Q: What does r2SCAN meta-GGA give for Ar interstitial at the Lomer dislocation in Si in Fd3̄m (Burgers vector 1/2⟨110⟩, line along ⟨110⟩, glide plane (001), core structure: 5/7 ring, one defect per 15.4 Å of line) (remark: the crystal between the cell's cores is strongly sheared)?
A: The Ar nearest-neighbour distance at the dislocation core (q = 0) is 2.84 Å, the q_Löwdin(Ar) at the dislocation core, defect charge q = 0 is 0.20 e, the core-centre distance of the minimum-energy site, charge 0 is 0.4 Å and the excess Voronoi cell volume in the defect-free core at its preferred segregation site (charge state 0) is 8.1 %.